Computed values

At the PET-OMat-S+D3(BJ) (machine-learned potential) level, Ga₄Al₂P₃As₃ [P3m1] (ε_[112̄0] = +1%, uniaxial) shows an average volume per atom of 21.6 Å^3/atom.
At the DFT (PBE) level, Ag₃Sn [Pm3̄m] shows an electronic DOS in a window of about ±0.2 eV centered on the Fermi energy of 0.334 states/eV per atom.